{"formula": "Cu2ScInS4", "sg": "P2221, no. 17", "xc": "optPBE-vdW", "electron effective mass [electron masses]": 0.31}
{"formula": "AlInTe3", "sg": "R3m, no. 160", "xc": "rev-vdW-DF2", "hole mass (harmonic mean over directions) [m_e]": 0.416}
{"formula": "Cu4Sb4Se3STe4", "sg": "Pm", "case": "-3% biaxial strain in the (001) plane", "xc": "r2SCAN+D3(BJ)", "longest distance from Te to its first shell of neighbours [Å]": 2.600, "strain normal to the (001) plane [%]": 2.498}
{"formula": "C12H12N2Te2", "sg": "P-1", "case": "-1.2% uniaxial strain along [001]", "xc": "DD-RSH-CAM", "theoretical smallest direct gap [eV]": 3.125}
{"formula": "L12 TiPd3", "case": "(111)-plane biaxial strain: -3%", "xc": "MEAM (force field)", "energy relative to the unstrained cell [meV/atom]": 28.35, "mean in-plane stress, positive in tension [GPa]": -10.98}
{"formula": "Sc3In2N5", "sg": "Immm", "case": "+1.5% biaxial strain in the (100) plane", "xc": "GGA-PBEsol", "lowest optical phonon at the zone centre (negative if imaginary) [cm⁻¹]": 105.8}
{"formula": "KLaSn2O6", "sg": "P4/mmm", "case": "-1.2% uniaxial strain along [100]", "xc": "HSE06@PBE", "theoretical band gap [eV]": 3.25}
{"formula": "TaNbCo4", "sg": "P-3m1", "case": "P-3m1 order with 62% unlike pairs", "xc": "SOGGA", "magnetic moment [μB per atom]": 0.41}
{"formula": "PdSiSe", "sg": "Pca21", "xc": "PET-MAD-S 1.6 (machine-learned potential)", "bulk modulus [GPa]": 110}
{"formula": "Pd4Au5", "sg": "C2/m, no. 12", "xc": "MS-PBEl", "reflectance at 589 nm [%]": 63.93, "refractive index at 193 nm": 1.524, "extinction coefficient at 193 nm": 1.503}
{"formula": "Ba4AlInSn2P2", "sg": "Pm, no. 6", "xc": "PET-OMAD-S (machine-learned potential)", "shear modulus (Hill average) [GPa]": 13.83, "Young's modulus (Hill average) [GPa]": 34.49, "Poisson's ratio (Hill average)": 0.247, "longitudinal speed of sound in a polycrystal [km/s]": 2.938, "transverse speed of sound in a polycrystal [km/s]": 1.703, "elastic Debye temperature [K]": 172.9}
{"formula": "Sr2Ag2MnO2Se2", "sg": "I4/mmm, no. 139", "xc": "GGA-PBEsol", "magnetic moment [μB per atom]": 0.47}
{"formula": "Ba3MoO6", "sg": "C2/m, no. 12", "xc": "GGA-PBEsol", "lattice constant a [Å]": 10.39, "lattice constant b [Å]": 6.035, "lattice constant c [Å]": 6.267, "density [g/cm³]": 6.093, "mean distance to the nearest neighbour [Å]": 2.134, "β of the conventional cell [°]": 123.1}
{"formula": "YCo2As2", "sg": "I4/mmm, no. 139", "xc": "PBEsol+DMFT", "largest lasting moment of a d shell in the paramagnet [μB]": 0.423, "largest instantaneous moment of a d shell [μB]": 1.398, "mass enhancement of the quasiparticles": 1.790}
{"formula": "Ta7Ni", "sg": "Pm-3, no. 200", "xc": "SevenNet-0 (machine-learned potential)", "formation energy [eV per atom]": -0.03}
{"formula": "LaRu12", "sg": "I4/mmm", "xc": "PET-OMat-S (machine-learned potential)", "volume [Å³ per atom]": 15.7}